Computed values

| Compound | Space group | Theory | Result |
|---|---|---|---|
| MgCoTeO6 | P-31c | r2SCAN+U | net magnetization 0.00 μ_B/atom |
| Ta6WMo5 | Immm, no. 71 | DFT (r2SCAN) | R at λ = 450 nm 49 %; R at λ = 550 nm 49 %; R at λ = 633 nm 54 %; R at λ = 650 nm 55 % |
| BiMgTeO6 | P-31c, no. 163 | DFT (r2SCAN) | interband imaginary permittivity ε″ at 0.5 eV 0.01; interband imaginary permittivity ε″ at 0.75 eV 0.00; interband imaginary permittivity ε″ at 1 eV 0.24; interband imaginary permittivity ε″ at 1.25 eV 1.3; interband imaginary permittivity ε″ at 1.5 eV 1.7; interband imaginary permittivity ε″ at 2 eV 1.8 |
| Rb2Cu2PuS4 | C2/m, no. 12 | DFT (r2SCAN) | net magnetization 0.00 μ_B/atom |
| CaLaCuGe | F-43m, no. 216 | DFT (r2SCAN) | formation energy from the elements -0.49 eV per atom |
| Zr2CrCoIr2Al2 | P-4m2, no. 115 | DFT (r2SCAN) | net magnetization 0.16 μ_B/atom |
| Zr4IrCu3 | R-3m | DFT (r2SCAN) | mean Bader basin volume V_Bader of Zr 14.7 Å³; mean Bader basin volume V_Bader of Ir 26.7 Å³; mean Bader basin volume V_Bader of Cu 18.0 Å³ |
| 312 MAX phase Zr3SnC2 | - | DFT (r2SCAN) | 4d-projected electron count per Zr site in the occupied bands 2.9; 5s-projected electron count per Sn site in the occupied bands 1.5; Sn 5s-band center vs. E_F (occupied states) -7.67 eV; 5p-projected electron count per Sn site in the occupied bands 2.8; Sn 5p-band center vs. E_F (occupied states) -3.01 eV; 2p-projected electron count per C site in the occupied bands 3.3 |